Computed values

[GFN1-xTB (tight binding)] ordered Sn0.125Si0.875 (Pmm2, orthorhombic): atomic volume = 23.0 Å^3/atom
[r2SCAN+rVV10] Ge2Sc2Se5 (P-3m1, trigonal): atomic volume = 23.4 Å^3/atom
[DFT (PBE)] Nd2MnAs2 (Cmcm, orthorhombic): atomic volume = 23.8 Å^3/atom
[MACE-MPA-0 (machine-learned potential)] Sr2VSnS6 (P-3m1, trigonal): atomic volume = 24.5 Å^3/atom